Computed values

amorphous InGaZnO4 (cooled at 270 K/ps), Zn atom (bonded to 4 O; 3.68 Å from the defect) at an O vacancy holding one H (charge -1; as H on metal; the missing O was bonded to 2 In and 2 Ga; nearest metals Ga at 2.1 Å, In at 2.4 Å, Ga at 2.4 Å, In at 2.8 Å and In at 3.2 Å); r2SCAN (remark: not checked against measurements; a learned potential made the glass; it may ionize in a larger cell; metals trap two of the electrons, and in HSE06 such forms are almost never as stable as charge +1; includes a lasting rearrangement of the glass; without the cell's charged background, about 0.2 eV higher per unit of positive charge; with the core hole its sign may differ); Zn 1s binding energy shift in the initial-state approximation, relative to the Zn mean in the pristine film: -0.01 eV; initial-state Zn 1s core-level shift (CLS) from the same atom's binding energy in the pristine structure: -0.15 eV